DFT results

At the LDA level, a (010)-oriented surface of CrCu2Na2Te4 (C2/m, monoclinic) (5.9 Å thick layer) shows a calculated band gap of 0.00 eV. At the HSE06+D3 level, a two-dimensional structure of HfSe10Zr4 (C2/m, monoclinic) (thickness of 2 layers) shows a calculated band gap of 1.11 eV. According to PBEsol+D3, GeS3Zn (R-3, rhombohedral) has a calculated band gap of 0.98 eV. At the HISS level, a (100)-oriented surface of AuCsSe3 (C2/c, monoclinic) (9.1 Å thick layer) shows a calculated band gap of 2.52 eV. At the HSE06 level, a two-dimensional structure of MoTe2 (P-6m2, hexagonal) (thickness of 2 layers) shows a calculated band gap of 1.43 eV. Measurements on MoTe2 (P63/mmc) find an optical gap of 1.1 eV (monolayer, direct). According to PBEsol, Co2Cu3Pt (Pm, monoclinic) has a calculated band gap of 0.00 eV. According to HSEsol, C6NbTa2Ti5 (Amm2, orthorhombic) has a calculated band gap of 0.00 eV. According to HSE06, the (100) surface of Rb2MgCl2I2 (I4/mmm) (7.6 Å film) has a calculated band gap of 3.97 eV.